Calculated properties

Task: estimate the r2SCAN on r2SCAN+rVV10 geometries result for an unsupported (111) thin film of fluorite-structured CeO2 (Fm-3m) with 6 cation layers (1×2 cell, bare, doped with 1 Zr for Ce per 102 Å² cell, dopants in the outermost cation layer) (remark: the same calculation in r2SCAN+rVV10 missed its lab check).
Answer: segregation energy from the film's middle (negative if favorable) 0.136 eV per Zr

Task: estimate the one-shot HSE06 on r2SCAN+rVV10 orbitals and geometries result for a substrate-free HfO2 film with a thickness of 6 cation layers, cut parallel to the (100) plane of the polar Pca21 crystal (polar axis c, 1×2 cell, bare, doped with 1 Zr for Hf per 51 Å² cell, dopants in the second cation layer) (remark: the same calculation in r2SCAN+rVV10 missed its lab check).
Answer: segregation energy from the film's middle (negative if favorable) -0.008 eV per Zr